Calculated properties

## Ca2PbSnO6 (C2/m)
SevenNet-0+D3(BJ) (machine-learned potential) results
formation energy: -2.1 eV per atom

## MnP-type PtGe(001) (Pnma), 9.1 Å thick layer
PET-MAD-S 1.6 (machine-learned potential) results
surface energy: 1.1 J/m²